Simulation summary

BeZn₂CdSeTe₃ (space group Cm, no. 8) was studied in BLYP (remark: doubtful: it includes the strain energy of another functional's geometry), where its enthalpy of mixing ΔH_mix from the Cm end members BeZn₃SeTe₃ and BeCd₃SeTe₃ equals 11.58 meV per atom.